Compound, Symmetry, System, Functional, γ_surf [J/m²]
FeCo3Pd2, P-3m1, "(10-10) surface, 9.0 Å film", EAM (force field), 1.81
tetragonal Hf2MoPd(110) slab, No. 123, 4.7 Å film, DFT (PBEsol), 2.14